Relaxed structures from a DFT study of the reaction Ga(CH3)3(g) + H* → Ga(CH3)2* + CH4(g) (exchange with a surface group; the two bonds swap partners) at a surface Ge atom next to Ge on H-covered Si(001)-2×1

They can include metastable forms, forms that only their symmetry keeps from distorting, and reference structures, such as a clean host or a free molecule. Many lattices were held, and may come from another functional. Learned potentials proposed many of the starting structures, and made any amorphous part.

A slab (3 C, 1 Ga, 2 Ge, 57 H and 110 Si atoms), relaxed in r2SCAN+rVV10 with the first 64 atoms held:
173
Lattice="15.3748 0 0 0 15.3748 0 0 0 27.5" pbc="T T F"
H 1.922 0.789 6
H 5.766 0.789 6
H 9.609 0.789 6
H 13.453 0.789 6
H 1.922 3.055 6
H 5.766 3.055 6
H 9.609 3.055 6
H 13.453 3.055 6
H 1.922 4.633 6
H 5.766 4.633 6
H 9.609 4.633 6
H 13.453 4.633 6
H 1.922 6.899 6
H 5.766 6.899 6
H 9.609 6.899 6
H 13.453 6.899 6
H 1.922 8.476 6
H 5.766 8.476 6
H 9.609 8.476 6
H 13.453 8.476 6
H 1.922 10.742 6
H 5.766 10.742 6
H 9.609 10.742 6
H 13.453 10.742 6
H 1.922 12.32 6
H 5.766 12.32 6
H 9.609 12.32 6
H 13.453 12.32 6
H 1.922 14.586 6
H 5.766 14.586 6
H 9.609 14.586 6
H 13.453 14.586 6
Si 1.922 1.922 6.968
Si 5.766 1.922 6.968
Si 9.609 1.922 6.968
Si 13.453 1.922 6.968
Si 1.922 5.766 6.968
Si 5.766 5.766 6.968
Si 9.609 5.766 6.968
Si 13.453 5.766 6.968
Si 1.922 9.609 6.968
Si 5.766 9.609 6.968
Si 9.609 9.609 6.968
Si 13.453 9.609 6.968
Si 1.922 13.453 6.968
Si 5.766 13.453 6.968
Si 9.609 13.453 6.968
Si 13.453 13.453 6.968
Si 0 1.922 8.327
Si 3.844 1.922 8.327
Si 7.687 1.922 8.327
Si 11.531 1.922 8.327
Si 0 5.766 8.327
Si 3.844 5.766 8.327
Si 7.687 5.766 8.327
Si 11.531 5.766 8.327
Si 0 9.609 8.327
Si 3.844 9.609 8.327
Si 7.687 9.609 8.327
Si 11.531 9.609 8.327
Si 0 13.453 8.327
Si 3.844 13.453 8.327
Si 7.687 13.453 8.327
Si 11.531 13.453 8.327
Si 3.876 0 9.682
Si 7.653 0 9.681
Si 11.565 -0.001 9.68
Si 15.343 0 9.681
Si 3.875 3.843 9.682
Si 7.655 3.844 9.684
Si 11.563 3.844 9.683
Si 15.344 3.844 9.682
Si 3.877 7.687 9.685
Si 7.656 7.687 9.686
Si 11.561 7.687 9.686
Si 15.342 7.687 9.685
Si 3.874 11.532 9.679
Si 7.655 11.531 9.681
Si 11.566 11.532 9.68
Si 15.343 11.532 9.68
Si 9.61 -0.001 10.949
Si 1.922 0 10.954
Si 1.922 3.845 10.957
Si 9.609 3.846 10.958
Si 1.922 7.685 10.957
Si 9.608 7.685 10.965
Si 1.921 11.532 10.954
Si 9.611 11.534 10.95
Si 5.764 0 11.122
Si 13.454 -0.001 11.12
Si 5.763 3.842 11.122
Si 13.454 3.842 11.12
Si 5.767 7.684 11.127
Si 13.451 7.688 11.125
Si 5.762 11.536 11.116
Si 13.455 11.534 11.119
Si 1.922 1.921 12.268
Si 9.611 1.919 12.264
Si 1.924 5.765 12.275
Si 9.608 5.762 12.285
Si 1.921 9.61 12.266
Si 9.615 9.616 12.268
Si 1.922 13.453 12.269
Si 9.609 13.455 12.266
Si 5.763 1.921 12.523
Si 13.454 1.919 12.52
Si 5.756 5.758 12.528
Si 13.456 5.762 12.522
Si 5.755 9.616 12.514
Si 13.458 9.616 12.52
Si 5.764 13.454 12.522
Si 13.454 13.454 12.522
Si 7.787 9.656 13.737
Si 0.109 1.921 13.759
Si 3.732 1.922 13.762
Si 7.799 1.914 13.753
Si 11.424 1.914 13.756
Si 7.783 5.723 13.768
Si 11.431 5.737 13.765
Si 0.109 5.765 13.764
Si 3.731 5.763 13.779
Si 0.111 9.611 13.761
Si 3.73 9.611 13.76
Si 11.43 9.64 13.758
Si 0.11 13.453 13.762
Si 3.733 13.453 13.763
Si 7.797 13.46 13.758
Si 11.422 13.46 13.758
Si 0.718 0 14.979
Si 3.125 0 14.98
Si 8.406 0.001 14.978
Si 10.813 0 14.978
Si 0.713 3.841 14.979
Si 3.119 3.837 14.99
Si 8.414 3.815 14.99
Si 10.82 3.824 14.985
Si 0.717 7.689 14.979
Si 3.124 7.694 14.984
Ge 8.383 7.7 14.965
Ge 10.871 7.691 15.024
Si 0.719 11.532 14.98
Si 3.126 11.531 14.981
Si 8.406 11.549 14.984
Si 10.813 11.548 14.984
H 0.183 0 16.373
H 3.659 0 16.374
H 7.868 0.003 16.37
H 11.349 0.001 16.371
H 0.174 3.839 16.371
H 3.639 3.821 16.386
H 7.885 3.789 16.381
H 11.359 3.821 16.376
H 5.784 5.689 16.352
H 0.18 7.692 16.372
H 3.652 7.718 16.379
H 7.793 7.796 16.402
H 0.183 11.531 16.374
H 3.662 11.527 16.374
H 7.862 11.538 16.373
H 11.349 11.545 16.376
H 11.397 7.697 16.466
C 5.816 5.663 17.448
H 5.98 4.622 17.739
H 9.388 5.473 17.697
H 4.832 5.976 17.807
Ga 7.237 6.852 18.138
H 5.945 9.088 18.194
C 9.038 6.133 18.496
H 9.772 6.932 18.632
C 6.718 8.629 18.816
H 7.567 9.313 18.883
H 9.021 5.537 19.415
H 6.3 8.518 19.824

A slab (3 C, 1 Ga, 2 Ge, 57 H and 110 Si atoms), relaxed in r2SCAN+rVV10 with the first 64 atoms held:
173
Lattice="15.3748 0 0 0 15.3748 0 0 0 27.5" pbc="T T F"
H 1.922 0.789 6
H 5.766 0.789 6
H 9.609 0.789 6
H 13.453 0.789 6
H 1.922 3.055 6
H 5.766 3.055 6
H 9.609 3.055 6
H 13.453 3.055 6
H 1.922 4.633 6
H 5.766 4.633 6
H 9.609 4.633 6
H 13.453 4.633 6
H 1.922 6.899 6
H 5.766 6.899 6
H 9.609 6.899 6
H 13.453 6.899 6
H 1.922 8.476 6
H 5.766 8.476 6
H 9.609 8.476 6
H 13.453 8.476 6
H 1.922 10.742 6
H 5.766 10.742 6
H 9.609 10.742 6
H 13.453 10.742 6
H 1.922 12.32 6
H 5.766 12.32 6
H 9.609 12.32 6
H 13.453 12.32 6
H 1.922 14.586 6
H 5.766 14.586 6
H 9.609 14.586 6
H 13.453 14.586 6
Si 1.922 1.922 6.968
Si 5.766 1.922 6.968
Si 9.609 1.922 6.968
Si 13.453 1.922 6.968
Si 1.922 5.766 6.968
Si 5.766 5.766 6.968
Si 9.609 5.766 6.968
Si 13.453 5.766 6.968
Si 1.922 9.609 6.968
Si 5.766 9.609 6.968
Si 9.609 9.609 6.968
Si 13.453 9.609 6.968
Si 1.922 13.453 6.968
Si 5.766 13.453 6.968
Si 9.609 13.453 6.968
Si 13.453 13.453 6.968
Si 0 1.922 8.327
Si 3.844 1.922 8.327
Si 7.687 1.922 8.327
Si 11.531 1.922 8.327
Si 0 5.766 8.327
Si 3.844 5.766 8.327
Si 7.687 5.766 8.327
Si 11.531 5.766 8.327
Si 0 9.609 8.327
Si 3.844 9.609 8.327
Si 7.687 9.609 8.327
Si 11.531 9.609 8.327
Si 0 13.453 8.327
Si 3.844 13.453 8.327
Si 7.687 13.453 8.327
Si 11.531 13.453 8.327
Si 3.876 0 9.681
Si 7.654 0 9.681
Si 11.564 0 9.681
Si 15.341 0 9.681
Si 3.877 3.843 9.681
Si 7.656 3.843 9.682
Si 11.565 3.842 9.681
Si 15.344 3.843 9.681
Si 3.879 7.688 9.684
Si 7.657 7.688 9.686
Si 11.562 7.688 9.684
Si 15.343 7.688 9.684
Si 3.877 11.531 9.683
Si 7.655 11.531 9.684
Si 11.561 11.531 9.684
Si 15.343 11.531 9.681
Si 1.921 0.001 10.952
Si 9.609 -0.001 10.952
Si 1.923 3.844 10.954
Si 9.611 3.843 10.953
Si 1.924 7.688 10.956
Si 9.61 7.689 10.962
Si 1.922 11.53 10.955
Si 9.608 11.527 10.96
Si 5.765 0 11.121
Si 13.453 0.001 11.121
Si 5.765 3.843 11.12
Si 13.455 3.842 11.118
Si 5.767 7.688 11.127
Si 13.452 7.687 11.123
Si 5.766 11.53 11.125
Si 13.454 11.534 11.119
Si 1.923 1.922 12.268
Si 9.609 1.921 12.265
Si 1.924 5.765 12.269
Si 9.612 5.763 12.269
Si 1.924 9.609 12.271
Si 9.606 9.608 12.283
Si 1.92 13.455 12.265
Si 9.609 13.454 12.267
Si 5.766 1.921 12.522
Si 13.454 1.922 12.522
Si 5.769 5.762 12.522
Si 13.454 5.761 12.519
Si 5.769 9.611 12.532
Si 13.453 9.614 12.519
Si 5.766 13.454 12.522
Si 13.452 13.455 12.52
Si 0.11 1.923 13.761
Si 3.735 1.922 13.761
Si 7.797 1.918 13.759
Si 11.421 1.917 13.759
Si 11.426 5.744 13.755
Si 0.109 5.764 13.758
Si 3.738 5.763 13.761
Si 7.8 5.764 13.75
Si 0.107 9.611 13.758
Si 3.736 9.61 13.769
Si 7.796 9.612 13.779
Si 11.427 9.633 13.76
Si 0.107 13.456 13.758
Si 3.733 13.456 13.756
Si 7.797 13.457 13.76
Si 11.421 13.46 13.759
Si 0.718 0.001 14.978
Si 3.125 0 14.978
Si 8.406 0 14.978
Si 10.813 0.001 14.978
Si 0.718 3.844 14.979
Si 3.126 3.843 14.981
Si 8.403 3.842 14.966
Si 10.811 3.834 14.976
Si 0.711 7.687 14.975
Si 3.118 7.684 14.976
Ge 10.834 7.688 15.015
Si 0.712 11.533 14.975
Si 3.118 11.538 14.974
Si 8.408 11.541 14.98
Si 10.815 11.545 14.98
Ge 8.329 7.676 15.101
H 0.184 0 16.373
H 7.871 0 16.372
H 11.348 0.002 16.372
H 0.184 3.844 16.373
H 3.658 3.841 16.376
H 7.874 3.845 16.365
H 11.341 3.835 16.373
H 0.181 7.686 16.371
H 3.636 7.674 16.375
H 11.429 7.684 16.437
H 0.182 11.534 16.37
H 11.348 11.545 16.375
H 3.637 11.558 16.373
H 7.888 11.554 16.38
H 3.66 15.372 16.372
H 5.593 5.839 16.798
H 6 9.433 16.832
Ga 7.568 7.389 17.403
C 6.062 6.175 17.725
C 5.609 9.787 17.793
H 5.718 10.87 17.824
H 4.558 9.512 17.865
H 6.428 5.295 18.265
H 5.305 6.659 18.348
H 8.942 9.201 18.579
H 6.16 9.353 18.627
H 9.642 7.607 18.849
C 8.699 8.16 18.808
H 8.226 8.109 19.792

A slab (3 C, 1 Ga, 2 Ge, 57 H and 110 Si atoms), relaxed in r2SCAN+rVV10 with the first 64 atoms held:
173
Lattice="15.3748 0 0 0 15.3748 0 0 0 27.5" pbc="T T F"
H 1.922 0.789 6
H 5.766 0.789 6
H 9.609 0.789 6
H 13.453 0.789 6
H 1.922 3.055 6
H 5.766 3.055 6
H 9.609 3.055 6
H 13.453 3.055 6
H 1.922 4.633 6
H 5.766 4.633 6
H 9.609 4.633 6
H 13.453 4.633 6
H 1.922 6.899 6
H 5.766 6.899 6
H 9.609 6.899 6
H 13.453 6.899 6
H 1.922 8.476 6
H 5.766 8.476 6
H 9.609 8.476 6
H 13.453 8.476 6
H 1.922 10.742 6
H 5.766 10.742 6
H 9.609 10.742 6
H 13.453 10.742 6
H 1.922 12.32 6
H 5.766 12.32 6
H 9.609 12.32 6
H 13.453 12.32 6
H 1.922 14.586 6
H 5.766 14.586 6
H 9.609 14.586 6
H 13.453 14.586 6
Si 1.922 1.922 6.968
Si 5.766 1.922 6.968
Si 9.609 1.922 6.968
Si 13.453 1.922 6.968
Si 1.922 5.766 6.968
Si 5.766 5.766 6.968
Si 9.609 5.766 6.968
Si 13.453 5.766 6.968
Si 1.922 9.609 6.968
Si 5.766 9.609 6.968
Si 9.609 9.609 6.968
Si 13.453 9.609 6.968
Si 1.922 13.453 6.968
Si 5.766 13.453 6.968
Si 9.609 13.453 6.968
Si 13.453 13.453 6.968
Si 0 1.922 8.327
Si 3.844 1.922 8.327
Si 7.687 1.922 8.327
Si 11.531 1.922 8.327
Si 0 5.766 8.327
Si 3.844 5.766 8.327
Si 7.687 5.766 8.327
Si 11.531 5.766 8.327
Si 0 9.609 8.327
Si 3.844 9.609 8.327
Si 7.687 9.609 8.327
Si 11.531 9.609 8.327
Si 0 13.453 8.327
Si 3.844 13.453 8.327
Si 7.687 13.453 8.327
Si 11.531 13.453 8.327
Si 3.877 0 9.682
Si 7.653 0 9.681
Si 11.565 0 9.68
Si 15.343 0 9.68
Si 3.876 3.843 9.682
Si 7.654 3.844 9.684
Si 11.562 3.844 9.682
Si 15.345 3.842 9.679
Si 3.878 7.687 9.686
Si 7.655 7.687 9.688
Si 11.56 7.687 9.686
Si 15.342 7.687 9.684
Si 3.876 11.531 9.682
Si 7.654 11.53 9.684
Si 11.562 11.531 9.682
Si 15.345 11.532 9.68
Si 9.61 0 10.95
Si 1.922 0 10.953
Si 1.922 3.843 10.954
Si 9.608 3.845 10.957
Si 1.923 7.687 10.957
Si 9.607 7.687 10.968
Si 1.922 11.531 10.954
Si 9.608 11.529 10.957
Si 5.765 0 11.123
Si 13.454 0 11.119
Si 5.764 3.843 11.123
Si 13.455 3.838 11.114
Si 5.767 7.687 11.132
Si 13.451 7.687 11.123
Si 5.764 11.531 11.124
Si 13.455 11.536 11.114
Si 1.922 1.921 12.266
Si 9.61 1.919 12.266
Si 1.923 5.764 12.269
Si 9.608 5.762 12.282
Si 1.923 9.611 12.27
Si 9.607 9.612 12.282
Si 1.922 13.454 12.266
Si 9.61 13.455 12.266
Si 5.764 1.921 12.524
Si 13.455 1.92 12.519
Si 5.756 5.761 12.531
Si 13.459 5.756 12.513
Si 5.756 9.613 12.531
Si 13.458 9.618 12.513
Si 5.764 13.453 12.524
Si 13.455 13.455 12.519
Si 0.109 1.92 13.758
Si 3.732 1.922 13.762
Si 7.798 1.914 13.758
Si 11.424 1.914 13.755
Si 7.787 5.725 13.77
Si 11.437 5.731 13.754
Si 0.107 5.76 13.756
Si 3.727 5.763 13.773
Si 0.107 9.613 13.757
Si 3.727 9.611 13.775
Si 7.786 9.649 13.771
Si 11.436 9.643 13.754
Si 0.109 13.454 13.758
Si 3.732 13.452 13.761
Si 7.798 13.46 13.759
Si 11.424 13.461 13.755
Si 0.718 0 14.977
Si 3.125 0 14.978
Si 8.408 0 14.979
Si 10.814 0 14.978
Si 0.714 3.841 14.978
Si 3.12 3.838 14.987
Si 8.413 3.819 14.992
Si 10.82 3.825 14.982
Si 0.702 7.687 14.97
Si 3.105 7.686 14.983
Ge 8.408 7.686 14.987
Ge 10.893 7.687 15.011
Si 0.714 11.533 14.978
Si 3.12 11.537 14.987
Si 10.82 11.549 14.983
Si 8.413 11.555 14.993
H 0.182 0 16.371
H 3.658 0 16.372
H 7.872 0 16.372
H 11.352 0 16.37
H 0.173 3.841 16.369
H 3.648 3.827 16.381
H 7.886 3.812 16.386
H 11.36 3.828 16.374
H 5.612 5.88 16.41
H 0.164 7.686 16.362
H 3.604 7.683 16.384
H 5.638 9.481 16.381
H 0.174 11.533 16.369
H 11.36 11.548 16.374
H 3.647 11.552 16.381
H 7.887 11.562 16.387
H 7.937 7.681 16.471
H 11.419 7.687 16.456
C 5.718 5.97 17.497
C 5.71 9.393 17.471
H 6.266 10.256 17.846
H 6.297 5.115 17.856
H 4.71 5.902 17.918
H 4.687 9.45 17.859
Ga 6.555 7.688 17.999
H 8.635 8.592 19.242
H 8.638 6.815 19.261
C 8.006 7.703 19.331
H 7.564 7.713 20.334

A slab (3 C, 1 Ga, 2 Ge, 57 H and 110 Si atoms), relaxed in r2SCAN+rVV10 with the first 64 atoms held:
173
Lattice="15.3748 0 0 0 15.3748 0 0 0 27.5" pbc="T T F"
H 1.922 0.789 6
H 5.766 0.789 6
H 9.609 0.789 6
H 13.453 0.789 6
H 1.922 3.055 6
H 5.766 3.055 6
H 9.609 3.055 6
H 13.453 3.055 6
H 1.922 4.633 6
H 5.766 4.633 6
H 9.609 4.633 6
H 13.453 4.633 6
H 1.922 6.899 6
H 5.766 6.899 6
H 9.609 6.899 6
H 13.453 6.899 6
H 1.922 8.476 6
H 5.766 8.476 6
H 9.609 8.476 6
H 13.453 8.476 6
H 1.922 10.742 6
H 5.766 10.742 6
H 9.609 10.742 6
H 13.453 10.742 6
H 1.922 12.32 6
H 5.766 12.32 6
H 9.609 12.32 6
H 13.453 12.32 6
H 1.922 14.586 6
H 5.766 14.586 6
H 9.609 14.586 6
H 13.453 14.586 6
Si 1.922 1.922 6.968
Si 5.766 1.922 6.968
Si 9.609 1.922 6.968
Si 13.453 1.922 6.968
Si 1.922 5.766 6.968
Si 5.766 5.766 6.968
Si 9.609 5.766 6.968
Si 13.453 5.766 6.968
Si 1.922 9.609 6.968
Si 5.766 9.609 6.968
Si 9.609 9.609 6.968
Si 13.453 9.609 6.968
Si 1.922 13.453 6.968
Si 5.766 13.453 6.968
Si 9.609 13.453 6.968
Si 13.453 13.453 6.968
Si 0 1.922 8.327
Si 3.844 1.922 8.327
Si 7.687 1.922 8.327
Si 11.531 1.922 8.327
Si 0 5.766 8.327
Si 3.844 5.766 8.327
Si 7.687 5.766 8.327
Si 11.531 5.766 8.327
Si 0 9.609 8.327
Si 3.844 9.609 8.327
Si 7.687 9.609 8.327
Si 11.531 9.609 8.327
Si 0 13.453 8.327
Si 3.844 13.453 8.327
Si 7.687 13.453 8.327
Si 11.531 13.453 8.327
Si 3.875 0 9.682
Si 7.654 0 9.681
Si 11.565 0 9.681
Si 15.342 0 9.683
Si 3.875 3.843 9.681
Si 7.655 3.844 9.682
Si 11.564 3.843 9.682
Si 15.343 3.843 9.681
Si 3.877 7.687 9.684
Si 7.657 7.687 9.686
Si 11.562 7.687 9.686
Si 15.341 7.687 9.685
Si 3.875 11.532 9.681
Si 7.655 11.531 9.683
Si 11.564 11.531 9.682
Si 15.344 11.532 9.682
Si 9.61 -0.001 10.95
Si 1.922 0 10.955
Si 1.922 3.844 10.955
Si 9.61 3.842 10.954
Si 1.922 7.688 10.956
Si 9.609 7.687 10.965
Si 1.922 11.532 10.956
Si 9.61 11.531 10.955
Si 5.764 0 11.121
Si 13.453 0 11.123
Si 5.763 3.84 11.119
Si 13.455 3.84 11.12
Si 5.767 7.688 11.125
Si 13.451 7.687 11.128
Si 5.763 11.534 11.12
Si 13.455 11.534 11.12
Si 1.921 1.922 12.269
Si 9.61 1.919 12.265
Si 1.922 5.765 12.269
Si 9.611 5.76 12.275
Si 1.923 9.61 12.27
Si 9.61 9.614 12.277
Si 1.922 13.454 12.269
Si 9.61 13.455 12.265
Si 5.764 1.92 12.522
Si 13.452 1.921 12.524
Si 5.758 5.76 12.52
Si 13.456 5.759 12.523
Si 5.758 9.614 12.521
Si 13.457 9.616 12.522
Si 5.764 13.454 12.522
Si 13.453 13.453 12.524
Si 0.109 1.922 13.762
Si 3.733 1.922 13.762
Si 7.797 1.914 13.754
Si 11.42 1.916 13.76
Si 7.787 5.724 13.753
Si 11.428 5.732 13.761
Si 0.111 5.764 13.763
Si 3.732 5.765 13.765
Si 0.111 9.611 13.764
Si 3.732 9.61 13.766
Si 7.786 9.648 13.757
Si 11.429 9.641 13.761
Si 0.11 13.454 13.762
Si 3.733 13.454 13.762
Si 7.798 13.459 13.755
Si 11.42 13.457 13.76
Si 0.718 0.001 14.98
Si 3.125 0.001 14.98
Si 8.405 -0.001 14.978
Si 10.811 -0.001 14.979
Si 0.718 3.843 14.982
Si 3.125 3.843 14.982
Si 8.401 3.822 14.986
Si 10.81 3.825 14.991
Si 0.717 7.687 14.981
Si 3.125 7.687 14.985
Ge 8.381 7.684 14.982
Ge 10.873 7.687 15.02
Si 0.718 11.533 14.982
Si 3.125 11.533 14.982
Si 10.812 11.548 14.991
Si 8.404 11.552 14.988
H 0.183 0 16.374
H 3.659 0.001 16.374
H 7.866 -0.001 16.369
H 11.347 -0.001 16.372
H 0.183 3.843 16.376
H 3.661 3.843 16.375
H 7.841 3.811 16.367
H 11.35 3.823 16.381
H 0.181 7.687 16.374
H 3.656 7.687 16.379
H 7.756 7.677 16.408
H 0.183 11.532 16.375
H 3.659 11.536 16.375
H 11.352 11.549 16.382
H 7.849 11.561 16.371
H 11.428 7.689 16.451
H 10.124 5.931 17.694
H 10.053 9.366 17.816
H 8.721 5.033 18.307
H 5.883 6.614 18.337
H 8.545 10.16 18.314
Ga 8.278 7.585 18.45
H 5.818 8.39 18.39
C 9.337 5.922 18.453
C 9.213 9.32 18.515
C 6.335 7.508 18.776
H 9.84 5.823 19.422
H 9.631 9.462 19.518
H 6.157 7.469 19.857

A slab (2 C, 1 Ga, 2 Ge, 53 H and 110 Si atoms), relaxed in r2SCAN+rVV10 with the first 64 atoms held:
168
Lattice="15.3748 0 0 0 15.3748 0 0 0 27.5" pbc="T T F"
H 1.922 0.789 6
H 5.766 0.789 6
H 9.609 0.789 6
H 13.453 0.789 6
H 1.922 3.055 6
H 5.766 3.055 6
H 9.609 3.055 6
H 13.453 3.055 6
H 1.922 4.633 6
H 5.766 4.633 6
H 9.609 4.633 6
H 13.453 4.633 6
H 1.922 6.899 6
H 5.766 6.899 6
H 9.609 6.899 6
H 13.453 6.899 6
H 1.922 8.476 6
H 5.766 8.476 6
H 9.609 8.476 6
H 13.453 8.476 6
H 1.922 10.742 6
H 5.766 10.742 6
H 9.609 10.742 6
H 13.453 10.742 6
H 1.922 12.32 6
H 5.766 12.32 6
H 9.609 12.32 6
H 13.453 12.32 6
H 1.922 14.586 6
H 5.766 14.586 6
H 9.609 14.586 6
H 13.453 14.586 6
Si 1.922 1.922 6.968
Si 5.766 1.922 6.968
Si 9.609 1.922 6.968
Si 13.453 1.922 6.968
Si 1.922 5.766 6.968
Si 5.766 5.766 6.968
Si 9.609 5.766 6.968
Si 13.453 5.766 6.968
Si 1.922 9.609 6.968
Si 5.766 9.609 6.968
Si 9.609 9.609 6.968
Si 13.453 9.609 6.968
Si 1.922 13.453 6.968
Si 5.766 13.453 6.968
Si 9.609 13.453 6.968
Si 13.453 13.453 6.968
Si 0 1.922 8.327
Si 3.844 1.922 8.327
Si 7.687 1.922 8.327
Si 11.531 1.922 8.327
Si 0 5.766 8.327
Si 3.844 5.766 8.327
Si 7.687 5.766 8.327
Si 11.531 5.766 8.327
Si 0 9.609 8.327
Si 3.844 9.609 8.327
Si 7.687 9.609 8.327
Si 11.531 9.609 8.327
Si 0 13.453 8.327
Si 3.844 13.453 8.327
Si 7.687 13.453 8.327
Si 11.531 13.453 8.327
Si 3.876 0 9.681
Si 7.654 0 9.681
Si 11.565 0 9.681
Si 15.342 0 9.682
Si 3.876 3.843 9.681
Si 7.656 3.843 9.683
Si 11.564 3.843 9.681
Si 15.343 3.844 9.683
Si 3.877 7.687 9.683
Si 7.656 7.687 9.685
Si 11.562 7.688 9.684
Si 15.34 7.687 9.685
Si 3.877 11.531 9.682
Si 7.656 11.531 9.683
Si 11.563 11.531 9.683
Si 15.342 11.532 9.681
Si 1.922 0 10.954
Si 9.609 0 10.951
Si 1.923 3.845 10.955
Si 9.611 3.844 10.954
Si 1.922 7.687 10.955
Si 9.61 7.687 10.961
Si 1.922 11.532 10.953
Si 9.61 11.529 10.957
Si 5.764 0 11.12
Si 13.453 0 11.122
Si 5.764 3.842 11.119
Si 13.453 3.843 11.121
Si 5.766 7.687 11.124
Si 13.45 7.688 11.126
Si 5.765 11.531 11.12
Si 13.453 11.533 11.121
Si 1.922 1.922 12.268
Si 9.608 1.921 12.266
Si 1.924 5.766 12.272
Si 9.609 5.763 12.271
Si 1.92 9.61 12.267
Si 9.608 9.609 12.277
Si 1.921 13.453 12.268
Si 9.61 13.454 12.265
Si 5.765 1.921 12.52
Si 13.452 1.922 12.523
Si 5.767 5.76 12.52
Si 13.451 5.763 12.525
Si 5.769 9.611 12.522
Si 13.451 9.613 12.524
Si 5.765 13.454 12.52
Si 13.452 13.453 12.523
Si 0.109 1.922 13.761
Si 3.734 1.922 13.76
Si 7.795 1.917 13.757
Si 11.42 1.917 13.759
Si 11.42 5.744 13.762
Si 0.109 5.765 13.763
Si 3.739 5.765 13.765
Si 7.796 5.759 13.751
Si 0.109 9.611 13.761
Si 3.736 9.612 13.756
Si 7.796 9.615 13.763
Si 11.42 9.634 13.764
Si 0.109 13.453 13.762
Si 3.735 13.454 13.76
Si 7.796 13.459 13.755
Si 11.42 13.459 13.76
Si 0.718 0.001 14.979
Si 3.126 0.001 14.979
Si 8.404 0 14.977
Si 10.811 0.001 14.978
Si 0.718 3.843 14.98
Si 3.126 3.842 14.981
Si 8.399 3.839 14.968
Si 10.806 3.831 14.979
Si 0.717 7.688 14.978
Si 3.125 7.692 14.975
Ge 10.822 7.689 15.026
Si 0.719 11.532 14.98
Si 3.127 11.532 14.977
Si 8.399 11.541 14.973
Si 10.807 11.546 14.983
Ge 8.312 7.679 15.091
H 0.185 0.001 16.373
H 3.66 0 16.373
H 11.345 0.002 16.372
H 0.184 3.841 16.374
H 3.658 3.838 16.376
H 7.868 3.838 16.365
H 11.338 3.831 16.375
H 0.188 7.689 16.374
H 3.654 7.705 16.373
H 11.411 7.688 16.45
H 0.187 11.531 16.375
H 3.664 11.529 16.371
H 11.34 11.545 16.378
H 7.859 11.555 16.366
H 7.867 15.372 16.37
H 5.612 5.742 16.771
Ga 7.315 7.608 17.313
C 6.034 6.171 17.682
H 6.561 5.372 18.215
H 7.956 9.913 18.237
H 5.224 6.524 18.325
C 7.9 8.906 18.656
H 8.91 8.635 18.981
H 7.246 8.913 19.53
